Calculations on an N atom (in C6H20HfN3O3Sn; bonded to 2 C, Sn and Hf) of the adsorbed product of the step Hf-O-H* + Sn(NMe2)4 → Hf-O-Sn(NMe2)3* + HNMe2 (earlier: HfCl4 binds at O-H and loses Cl as HCl, then H2O replaces the grafted group's Cl with OH, releasing HCl (three times)) on OH-terminated α-cristobalite SiO2(101) bearing 4.9 single Si–OH groups per square nanometer (coverage 0.61 per nm²) with PBEsol ΔSCF on r²SCAN+rVV10 geometries (remark: not checked against measurements; the product may have lower forms) yield a core-level N 1s binding-energy shift (relative to N bonded to 2 C and Sn in gaseous Sn(NMe2)4) of 1.18 eV.